| crystal | space group | functional | bulk modulus [GPa] |
|---|---|---|---|
| CrCoP | No. 62 | DFT-r2SCAN | 175 |
| santarosaite (CuB₂O₄) | - | r²SCAN+U+rVV10 | 194 |